compound	space group	system	theory	remark	result
ReGe2 (rhenium germanide)	C2/m	structure optimized with r2SCAN, axes chosen so that a > c > b	HSE06 + Boltzmann transport with a constant relaxation time	the same calculation in r2SCAN missed its lab check on Hall coefficients for a constant mean free path; a component's sign depends on the scattering that is assumed; so anisotropic that a polycrystal's value can lie far from the mean	ordinary weak-field Hall coefficient at 295 K (negative if electron-like) (averaged over directions) -5.50 ×10⁻¹⁰ m³/C
AlN(0001) with three NH2 and one NH3 per four surface Al atoms	-	reaction Ru(dmbd)(CO)3 → Ru(dmbd)(CO)2* + CO (Ru(dmbd)(CO)3 = tricarbonyl(2,3-dimethylbutadiene)ruthenium), surface cell area 1.00 nm², p = 10 Pa	transition-state theory on HSE06-D3(BJ)//r2SCAN+rVV10	r2SCAN+rVV10 missed its lab check on sticking probabilities; a lower path may exist; the polar slab has an unscreened field; the saddle may be that of another motion	Arrhenius activation energy of the reaction from the adsorbed state (250 °C) 1.85 eV; log10 of the rate constant of the reaction from the adsorbed state in s⁻¹ (250 °C) -3.6; log10 of the reverse rate constant in s⁻¹ (250 °C) 6.7; log10 of the reaction probability per collision (250 °C) -16.0
non-crystalline HfSiO4	-	one H2 molecule, diffusion bottleneck of a single cell, in an Hf3Si4O7 ring, centered 1.95 Å from the closest atom of the guest-free glass, closest contact d(H–O) = 2.09 Å	transition-state theory on r2SCAN+rVV10	not checked against measurements; a learned potential made the glass; uncertain by an order of magnitude or more; a real film may be far more permeable	log10 of the permeability in mol/(m s Pa) (that cell's, dilute gas, 25 °C) -27.4; log10 of the permeability in mol/(m s Pa) (that cell's, dilute gas, 200 °C) -22.1; log10 of the permeability in mol/(m s Pa) (that cell's, dilute gas, 400 °C) -19.4; log10 of the permeability in mol/(m s Pa) (that cell's, dilute gas, 900 °C) -16.6
non-crystalline Si2N2O	-	reaction Si-N + H2 → Si-H + H-N of one molecule with one Si-N bond, for one typical Si–N bond of length 1.75 Å, Si bound to 1 O and 3 N, departing N bound to 3 Si, Si–N–Si angles of 119° and 132° to this bond	PBE0-D3(BJ) on r2SCAN+rVV10 geometries	a learned potential made the glass	computed gap of the cell at Γ (before the molecule comes) 5.38 eV; computed gap of the cell at Γ (with the molecule beside it, before it reacts) 5.42 eV; computed gap of the cell at Γ (in the product) 5.44 eV
amorphous InGaZnO4 (a-InGaZnO4)	-	O atom (bonded to 1 In, 1 Ga and 2 Zn; 2.82 Å from the defect) at an O vacancy holding one H (charge +1; as H on metal; the missing O was bonded to 2 In, 1 Ga and 1 Zn; nearest metals Ga at 1.7 Å, In at 2.4 Å, Zn at 2.6 Å, In at 2.8 Å and Zn at 3.2 Å)	r2SCAN	such values missed their lab check; a learned potential made the glass; the sign means little, as η is near 1	quadrupole coupling C_Q of ¹⁷O 2.87 MHz; field-gradient asymmetry η 0.94
protonation of adsorbed acac by HCOOH* to form Hacac* and HCOO* on Ir(211)	-	Hacac: acetylacetone (enol), acac: acetylacetonate	rev-vdW-DF2	this method missed its lab check; the saddle is mainly another motion than the bond's breaking	activation barrier from the separately adsorbed reactants 0.37 eV
2H-WS2	-	Sb incorporated on the W sublattice	DD-RSH-CAM	a charge may not be stable; this method missed its lab check	lowest stable charge -2 e
gas-phase dissociative electron attachment e⁻ + MoMeCl4 → MoMeCl3 + Cl⁻	-	-	CCSD(T)//ωB97X-D3(BJ)	not checked against measurements; some of this molecule's thresholds have a large triples correction	thermochemical threshold energy at 0 K -1.38 eV
polar orthorhombic (Pca21) ZrO2 with Ga on 6.25% of the cation sites, Sc on 6.25% of the cation sites and compensating vacancies on 3.12% of the O sites	-	stress-free, one quasi-random Zr28Ga2Sc2O62 cell, single domain, axis 1 the long one and 3 along the polarization as counted from fluorite	r2SCAN+rVV10	not checked against measurements; the polar phase is strongly distorted	elastic constant C11 311 GPa; elastic constant C22 357 GPa; elastic constant C33 363 GPa; elastic constant C23 123 GPa; elastic constant C13 98 GPa; elastic constant C12 122 GPa
Mo5Si3 (molybdenum silicide)	I4/mcm	antisite Mo on the Si sublattice, the 8h Si site	r2SCAN + dilute-defect thermodynamics	not checked against measurements	effective formation energy at low temperature (stoichiometric crystal) 1.14 eV
Te-doped 180° (010) domain wall (Te on the Hf site) in the polar orthorhombic Pca2_1 phase of Hf0.5Zr0.5O2	-	wall: locally Pbca with tetragonal pattern reversed and polar layers in register, cation order: alternating planes along c, charge: 0, defect position: (0, 0, 0) in nonpolar parent cell, wall area per defect: 53 Å²	LDA on r2SCAN+rVV10 geometries	not checked against measurements	binding energy to the wall (positive if they attract) 0.022 eV; size of its energy difference between the two domains 0.000 eV
the gas-phase reaction MoO2Br2 + Si(OSiH3)3 → MoOBr2 + Si(O)(OSiH3)3	-	second reactant: a molecular model of an E′ centre, which is a threefold Si with an unpaired electron; surface modeled: silica	CCSD(T)//ωB97X-D3(BJ)	not checked against measurements; the pair has a much lower bound form, so the molecule may stay on the site instead	reaction enthalpy at 298 K 101.2 kJ/mol
cubic SrTiO3	Pm-3m	interstitial F	HSE06	-	distance from the F atom to its nearest neighbour, Ti (charge +1) 2.10 Å; distance from the F atom to its nearest neighbour, Ti (charge -1) 2.13 Å
diamond cubic Si	-	interstitial Ti, defect charge +1, spin moment 3 μB, concentration 1·10²⁰ cm⁻³, neglecting scattering by free electrons and holes	PBEsol (partly with r2SCAN force constants) + T-matrix and Boltzmann transport	the same calculation in r2SCAN missed its lab check on dopants that give free carriers; leaves out scattering by the defect's spin or reorientation	lattice thermal conductivity at 300 K (free paths limited by boundaries to 20 nm) 11.5 W/(m K); lattice thermal conductivity at 300 K (free paths limited by boundaries to 100 nm) 22.2 W/(m K); lattice thermal conductivity at 300 K (free paths limited by boundaries to 1000 nm) 40.3 W/(m K)
free-standing HfO2 slab (parent phase: polar orthorhombic Pca21, orientation: (001), cation layers: 6)	-	1×2 slab, polar direction c, coverage of 2 OH⁻ (positive face) and 2 H⁺ (negative face) per 52 Å² cell, 1 substitutional Ce per cell on the Hf sublattice in the negative face's first cation plane	r2SCAN on r2SCAN+rVV10 geometries	not checked against measurements; sensitive to the arrangement of H	change on doping in the vacuum-level step (polarization's positive face minus polarization's negative face) -0.54 eV
gaseous GeH2(iPr)	-	name: dihydrido(isopropyl)germanium	PBE0-D3(BJ)//ωB97X-D3(BJ)	not checked against measurements	vertical ionization energy 7.91 eV; adiabatic ionization energy 7.05 eV; vertical electron affinity 0.80 eV; adiabatic electron affinity 1.43 eV; anion vertical detachment energy 1.90 eV